## N on O's site in amorphous In-Ga-Zn oxide (In:Ga:Zn = 2:2:1), at an O site originally bonded to Ga at 1.93 Å, In at 2.09 Å, Zn at 2.15 Å, In at 2.15 Å
HSE06 results
remark: a learned potential made the glass; not checked against measurements, and a related check on crystals missed; a single hole may be bound too weakly; one site in one model
donor ionization energy (+/0): 0.84 eV
(0/-) acceptor level below the conduction band: 0.76 eV
(+/0) donor level above the valence band: 1.65 eV
acceptor ionization energy (0/-): 1.73 eV

## clean (100)-oriented TiN surface, HfCl4 adsorbed on a full inhibitor layer of butanal (bound by butanal → C4H7O* + ½ H2; 5.6 per nm²), cell footprint 1.78 nm², gas pressure set to 10 Pa
transition-state theory on rev-vdW-DF2//r2SCAN+rVV10 results
remark: not checked against measurements; its electronic state is in doubt; with estimated vibrations
lg θ_eq for molecular adsorption at 250 °C, with no reactions considered: -10.0

## first intermediate in the aqueous cleavage of the Si-O bond of Si(OSiH3)2Cl-OSiH3 (a cluster model of SiO2) by HF with H3O⁺, 3 further explicit waters, etchant at 1 mol/L, its parts already together, associative path; at this point: adduct
ωB97M-V/SMD//B3LYP-D4 results
Si-O WBO (bond to leaving group): 0.56
IAO charge on the central Si atom: 1.86 e
IAO charge q(O) of the leaving atom: -0.97 e
Wiberg bond index of the newly formed Si–F bond: 0.62

## surface reaction CH2CH2I_ads → CH2CHI_ads + H_ads on single-crystal Ir(111)
rev-vdW-DF2 results
remark: not checked against measurements
ΔE of reaction with adsorbates at infinite separation: 0.07 eV

## layered hexagonal (held flat) ZnO with Be on 33.3% of the cation sites, stress-free, one quasi-random Zn32Be16O48 cell
r²SCAN results
remark: the same calculation in HSE06 missed its lab check
calculated energy gap (counting any defect levels): 2.39 eV

## amorphous SiO2 with 4.1 OH per nm², reaction [C2H3O2]* + Ru(EtCp)(dmpd) → dmpd* + [C2H3O2]Ru(EtCp)* (Ru(EtCp)(dmpd) = (2,4-dimethylpentadienyl)(ethylcyclopentadienyl)ruthenium) at a full inhibitor layer of acetic acid (bound by AcOH + OH* → C2H3O2* + H2O; 3.4 per nm²), 1.45 nm² cell
r2SCAN+rVV10 results
remark: not checked against measurements; a higher saddle may lie on the way; from a constrained structure, not a true saddle; one patch of a glass that a learned potential made; the slab has a lower form
apparent activation energy relative to the separated reactants: 2.27 eV

## Ge-doped 3C-SiC (F-43m, 7.6×10²⁰ cm⁻³, 1.56% of C sites substituted), neutral dopants in a periodic supercell, undoped r2SCAN lattice parameters, without SOC
HSE06 on r2SCAN geometries results
remark: not checked against measurements
free carriers per dopant in the host bands: 0.00
calculated undoped host band gap: 2.223 eV
calculated HOMO–LUMO gap of the doped supercell over the sampled k-points: 1.605 eV

## regular network O atom close to the interface of amorphous HfO2 on amorphous In3GaZn2O8, 2.5 Å into the amorphous In3GaZn2O8 from interface 1, total charge +1, reaction: O-H → H on another O, sought towards the channel's middle
HISS + transition-state theory with a kT/h prefactor results
remark: one path at one site in one model; not checked against measurements
common logarithm of the forward rate coefficient in s⁻¹, with zero-point correction, at 125 °C: 10.5
common logarithm of the forward rate coefficient in s⁻¹, with zero-point correction, at 400 °C: 11.7
log10(k_reverse [s⁻¹]) at 125 °C, incl. ZPE: 3.5
log10(k_reverse [s⁻¹]) at 400 °C, incl. ZPE: 7.5

## the gas-phase dissociative electron attachment e⁻ + Si(allyl)H3 → SiH3 + allyl⁻
B2GP-PLYP-D3(BJ)//ωB97X-D3(BJ) results
remark: not checked against measurements
thermodynamic threshold (T = 0 K): 2.56 eV

## gas-phase reaction BH3(AsH3) → BH3 + AsH3
r2SCAN-D4//PBE0-D3(BJ) results
remark: this method missed its lab check
bond dissociation enthalpy at 298 K: 78.2 kJ/mol

## 2nd intermediate in Si-Sn cleavage with OH⁻(aq) as the etching species and the SiH2(OH)-SnH3 cluster standing in for SiGeSn, 3 further explicit waters, etchant at 1 mol/L, associative path; at this point: with the bond broken and a new group on the center
ωB97M-V/SMD//B3LYP-D4 results
IAO charge on the central Si atom: 1.39 e
IAO charge q(Sn) of the leaving atom: -0.11 e

## gaseous SiMe2(iPr), name: isopropyldimethylsilicon
PBE0-D3(BJ)//ωB97X-D3(BJ) results
remark: not checked against measurements
vertical IP: 7.13 eV
adiabatic IP: 6.12 eV
electron affinity at the fixed neutral geometry: 0.20 eV
vertical detachment energy of the anion: 1.36 eV

## Ge monolayer on Si(001)-(2×1), bare except at the reaction site, reaction AsH2* → AsH* + H* (decomposition of an adsorbed fragment; the group's H moves to a surface Ge atom that is three or more bonds from its site, and its As atom bonds to a surface Ge atom that is two bonds from its site) at the two atoms of one dimer (Ge-AsH2 and Ge-H), A = 2.36 nm² per surface cell
r2SCAN+rVV10 results
remark: not checked against measurements
ΔE to the best-site product found: -0.38 eV

## FeSi-type RuSi, interstitial zinc (Zn(i))
DD-RSH-CAM results
remark: a lower state may be missing; a further charge may be stable; this method missed its lab check
minimum stable charge state: 0.00 e

## RuAl [Pm-3m], C trapped at a vacancy of Al
RPBE on rescaled r2SCAN geometries results
remark: not checked against measurements; the lone vacancy reconstructs, with one Ru atom moved from its own site to a site of Al
log₁₀ c_v for 50% C trapping at 100 °C (c_v in vacancies per host atom): -14.7
log₁₀ c_v for 50% C trapping at 400 °C (c_v in vacancies per host atom): -8.1
log₁₀ c_v for 50% C trapping at 800 °C (c_v in vacancies per host atom): -5.1

## AlN(0001) surface with three F atoms per four surface Al atoms, Cl atom (bonded to Hf; one of 2 alike) of intact adsorbed HfCl4, areal coverage of 1.00 per square nanometer
r2SCAN ΔSCF on r2SCAN+rVV10 geometries results
remark: not checked against measurements; the slab has an unscreened polarization field; a bond of the surface opens
Cl 2p3/2 BE shift (reference: Cl attached to Hf in HfCl4 vapor): -1.32 eV
Cl 2p3/2 CLS in the initial-state approximation, relative to Cl bonded to Hf in isolated HfCl4 molecules: -0.35 eV
Cl 2p3/2 final-state shift (screening part only) vs. Hf-bonded Cl in HfCl4(g): -0.97 eV

## perovskite (SrTiO3)_8 containing 4 substitutional Ba at Sr positions, one quasi-random cell, (001) film clamped to the lattice of SrRuO3, space group P42mc, pseudocubic axes a ≤ b
r2SCAN+rVV10 results
remark: not checked against measurements; for one orientation of the dopants
unit-cell dimension a: 3.910 Å
lattice constant b: 3.910 Å
unit-cell edge length c: 4.009 Å
formula unit volume V_fu: 61.28 Å³
mean interoctahedral B–X–B bond angle: 173.9 deg

## the gas-phase dissociative ionization e⁻ + CoCp(PH3) → CoCp⁺ + PH3 + 2 e⁻
ωB97M-V//ωB97X-D3(BJ) results
remark: not checked against measurements
thermodynamic threshold (T = 0 K): 8.16 eV

## gaseous Ir(PH3), name: (phosphine)iridium
binary-encounter-Bethe (BEB) theory on Hartree-Fock orbitals with an ωB97M-V threshold results
remark: not checked against measurements; Hartree-Fock's electronic state may differ from DFT's
total electron ionization cross section at 50 eV: 11.9 Å²
total electron ionization cross section at 70 eV: 12.1 Å²
total electron ionization cross section at 100 eV: 11.4 Å²
total electron ionization cross section at 200 eV: 8.82 Å²
total electron ionization cross section at 500 eV: 5.09 Å²
total electron ionization cross section at 1000 eV: 3.06 Å²

## Y adatom on free-standing 1H-MoS2 monolayer with a θ = 21.8° 5-7 tilt GB featuring Mo-Mo bonds
RPBE on r2SCAN+rVV10 geometries results
remark: not checked against measurements
through-plane migration barrier across the sheet from the landing site: 4.32 eV

## aqueous cleavage of the Ge-Si bond of Ge(OSiH3)3-SiH3 (a cluster model of SiGe under its native oxide) by HF, direct mechanism with no adduct intermediate, 3 additional explicit waters, etchant concentration 1 mol/L
LC-ωPBE-D3(BJ)/SMD//B3LYP-D4 results
remark: this method missed its lab check; ωB97M-V's barriers for Ge and SiGe are far above those from measured etch rates
Gibbs free energy barrier at 25 °C (largest rise from the reactants or any preceding minimum): 199.6 kJ/mol
log10(k_Eyring/s⁻¹) per bond at 25 °C with 1 mol/L etchant: -22.2

## Al(CH3)2Cl2* + Rh(CO)2* -> Rh(CH3)(CO)2* + Al(CH3)Cl2* on Al/Rh-terminated RhAl (110)
rev-vdW-DF2 results
remark: this method missed its lab check; the saddle is only one stage's, and another may be higher; DFT didn't follow the whole path; the saddle is mainly another motion than the bond's breaking
activation energy relative to the separately adsorbed reactants: 0.78 eV

## intermediate in the aqueous oxidation of the Si-Si bond of Si(OH)3-SiH3 (a cluster model of silicon) by HO2⁻, no further explicit waters, etchant at 1 mol/L, multistep oxidation; at this point: adduct
ωB97M-V/SMD//B3LYP-D4 results
Wiberg bond index of the Si–Si bond to the leaving group: 0.82
IAO charge on the central Si atom: 1.53 e
IAO charge q(Si) of the leaving atom: 0.25 e

## monoclinic ZrO2 [#14], nitrogen substitutional on oxygen (NO), charge +2, spin 1/2, on the O site with 3 Zr at a mean 2.09 Å, about C1 symmetry, nucleus: Zr with 7 O at 2.07 to 2.30 Å, 3.13 Å from the atom with the most spin
r2SCAN on HSE06 geometries results
remark: the isotropic part lacks core polarization; in a test radical the isotropic part was over 25% off the all-electron value
Zr-91 spin-dipolar hyperfine constant A_dip (A∥ = A_iso + 2A_dip): -1.84 MHz

## reaction CpH* → (Cp)* + H* on Si-terminated MnP-type RhSi(011) (axes b < a < c)
harmonic transition-state theory on rev-vdW-DF2 results
remark: this method missed its lab check on barriers
log10 k_f(200 °C) in s⁻¹: 3.7
log10 k_f(300 °C) in s⁻¹: 5.5
log10 k_f(400 °C) in s⁻¹: 6.7
log10 of the reverse rate coefficient in s⁻¹ per surface site at 300 °C, for unit coverages of the reacting species: 7.4
reactive sticking coefficient at 300 °C (log10): 0.0

## gas-phase reaction ZnHI → Zn + HI
CCSD(T)//PBE0-D3(BJ) results
remark: not checked against measurements
ΔH^‡(298 K), single step: 254.5 kJ/mol

## MgO [Fm-3m], Se on O's site, neutral, 1e20 defects/cm³
HSE06 (partly with r2SCAN force constants) + T-matrix and Boltzmann transport results
remark: the same calculation in r2SCAN missed its lab check
κ_ph at T = 200 K: 55.1 W/(m·K)
κ_ph at T = 400 K: 29.4 W/(m·K)
κ_ph at T = 600 K: 19.9 W/(m·K)

## overlayer of Cl atoms on TiSi(210) (Si termination, b < c < a), in-plane cell area 0.97 nm²
rev-vdW-DF2 results
Φ(θ = 1.0 nm⁻²): 5.08 eV
Δq_Bader per adsorbate (mean, negative for electron gain) at 1.0 nm⁻²: -0.58 e
Φ(θ = 2.1 nm⁻²): 5.43 eV
Δq_Bader per adsorbate (mean, negative for electron gain) at 2.1 nm⁻²: -0.56 e
Φ(θ = 3.1 nm⁻²): 5.74 eV
Δq_Bader per adsorbate (mean, negative for electron gain) at 3.1 nm⁻²: -0.55 e

## coherently strained Pt on Ag(111), film thickness 1 ML
r2SCAN+rVV10 results
workfunction: 5.83 eV
minimum interatomic distance between the first monolayer and substrate Ag: 2.81 Å
mean Bader charge per first-layer atom: -0.17 e
top-layer spin magnetic moment per atom (Hirshfeld, absolute value): 0.00 μB
top-layer d-band center, ε_d − E_F: -1.80 eV

## CsCl-type RuAl(110) under a thin melt-quenched SiO2 layer deposited with about 4 extra O atoms per nm², surface cell of 101 Å², layer of 43 atoms/nm², ensemble average over 2 samples
r2SCAN + Boltzmann transport results
remark: this method missed its lab check on pure metals; a learned potential made the layer
surface diffuseness 1 − p (0 = fully specular): 0.720
⟨Δρ·d⟩ per surface, average over current directions, thick film: 7.85 μΩ cm nm
thickness-normalised excess resistivity Δρ·d for one surface of a thick film, current in the [001] direction: 3.93 μΩ cm nm
thickness-normalised excess resistivity Δρ·d for one surface of a thick film, current in the [1-10] direction: 11.77 μΩ cm nm

## gas-phase reaction WOCl4 + CH3OH → WO(CH3O)Cl3 + HCl
transition-state theory with Eckart tunneling on ωB97M-V//ωB97X-D3(BJ) results
remark: this method missed its lab check on rates
log₁₀ of the second-order rate constant (cm³ molecule⁻¹ s⁻¹) in the infinite-pressure limit at 100 °C: -13.8
log₁₀ of the second-order rate constant (cm³ molecule⁻¹ s⁻¹) in the infinite-pressure limit at 200 °C: -13.9
log₁₀ of the second-order rate constant (cm³ molecule⁻¹ s⁻¹) in the infinite-pressure limit at 300 °C: -13.9
log₁₀ of the second-order rate constant (cm³ molecule⁻¹ s⁻¹) in the infinite-pressure limit at 400 °C: -13.8

## an N dangling bond (backed by two Si) near the interface of Si3N4 on the polar faces of GaN, 2.4 Å into the amorphous Si3N4 from interface 2, the N face, (000-1), of GaN against Si3N4, total charge 0, reaction: N-H + H′2 → N-H′ + HH′
r2SCAN + transition-state theory with a kT/h prefactor results
remark: one path at one site in one model; an end point may not be fully relaxed; more than one step, with one saddle converged; not checked against measurements
log10(k_reverse [s⁻¹]) at 125 °C, incl. ZPE: -1.2
log10(k_reverse [s⁻¹]) at 400 °C, incl. ZPE: 4.8